Task: estimate the TASK result for V_O defect in the interface region of a-ZrO2 on a-Al2O3 (0.1 Å into the amorphous Al2O3 from interface 1) (remark: one site in one model; includes a wider rearrangement of the stack; a lower structure may be missing; the same calculation in HSE06 missed its lab check).
Answer: transition level above valence band of amorphous ZrO2 (+2/0) 3.66 eV